When a (11-20) slab of Ta2AlC (space group R3m, no. 160) (4.6 Å thick film) is calculated with r²SCAN, the electronic density of states near the Fermi level (within about 0.2 eV) is 0.486 states/eV per atom.
We ran GGA-PBEsol on a thin film exposing the (110) face of CaPdBi (thickness ≈ 7 Å, La substituted for the outermost Ca) and found that its electronic density of states near the Fermi level (within about 0.2 eV) is 0.701 states/eV per atom.
We ran HSE on a (110) slab of YPdAuIn (space group F-43m, no. 216) (4.8 Å thick film) (remark: doubtful) and found that its electronic density of states near the Fermi level (within about 0.2 eV) is 0.476 states/eV per atom.
When the (001) surface of FeCo6Ni5 (space group Immm) (10.3 Å film) is calculated with GGA-PBEsol, the electronic density of states near the Fermi level (within about 0.2 eV) is 1.248 states/eV per atom, the spin polarisation in the vicinity of the Fermi level is -70.01 % and the largest atomic spin magnetic moment is 2.521 μB.